Calculated properties

ωB97M-V/SMD//B3LYP-D4 gives HF-mediated aqueous-phase cleavage of the Si-O bond at Si(OH)2-O in the ring Si(OH)2O(SiH2O)3, standing for SiO2 (explicit solvation by 3 further H2O, 1 mol dm⁻³ etchant, by an associative mechanism) (remark: this method missed its lab check) a ΔG_TS4 relative to the sum of the isolated reactants (Si-O scission, T = 25 °C) of 43.8 kJ mol⁻¹.

ωB97M-V/C-PCM//B3LYP-D4 gives Si-N bond scission by aqueous HF in SiF3-NHSiH3 (a model cluster for Si3N4) (explicit solvation by 2 further H2O, 1 mol dm⁻³ etchant, by an associative mechanism) (remark: this method missed its lab check; no saddle was found, so a constrained structure stands in for it) a ΔG_TS4 relative to the sum of the isolated reactants (Si-N scission, T = 25 °C) of 2.8 kJ mol⁻¹.

ωB97M-V/SMD//B3LYP-D4 predicts that the breaking of the Si-N bond of the SiN_x model cluster Si(NH2)2(OH)-NHSiH3 by the H3PO4/H3O⁺ pair in water (explicit solvation by 3 extra waters, 1 molar etchant in preassociated form, associative channel) (remark: this method missed its lab check; no saddle was found, so a constrained structure stands in for it) has a ΔG_TS4 relative to the sum of the isolated reactants (Si-N scission, T = 25 °C) of -38.5 kJ mol⁻¹.

ωB97M-V/C-PCM//B3LYP-D4 gives water attack facilitated by H3PO4(aq) on the SiN_x model cluster Si(NH2)3-NHSiH3 with rupture of the Si–N bond (explicit solvation by 3 further H2O, 1 mol dm⁻³ etchant, by an associative mechanism) (remark: this method missed its lab check) a ΔG(TS4) vs. separated reactants (H transfer, 25 °C) of -7.4 kJ mol⁻¹, a Gibbs free energy change from the separated reactants to the fourth intermediate (an adduct) at 25 °C of -28.9 kJ mol⁻¹ and a free energy of TS5 (Si-N bond breaking) at 25 °C with respect to the separated reactants of -17.3 kJ mol⁻¹.

ωB97M-V/SMD//B3LYP-D4 gives the aqueous cleavage of the Si-O bond of Si(OSi(OH)3)F2-OSi(OH)3 (a cluster model of SiO2) by water (helped by H3PO4) (explicit solvation by 3 further H2O, 1 mol dm⁻³ etchant, by an associative mechanism) (remark: this method missed its lab check) a ΔG_TS4 relative to the sum of the isolated reactants (Si-O scission, T = 25 °C) of 38.7 kJ mol⁻¹ and a ΔGPC relative to isolated reactants (T = 25 °C) of 22.1 kJ mol⁻¹.

r²SCAN-D4/SMD//B3LYP-D4 gives attack by H2F3⁻(aq) on the SiON model cluster Si(OSiH3)(NH2)2-NHSiH3 with rupture of the Si–N bond (explicit solvation by 3 further H2O, 1 mol dm⁻³ etchant, by an associative mechanism) (remark: this method missed its lab check; in ωB97M-V/SMD it lies below a neighboring minimum, so is no barrier from that side) a ΔG(TS4) vs. separated reactants (H transfer, 25 °C) of -63.3 kJ mol⁻¹.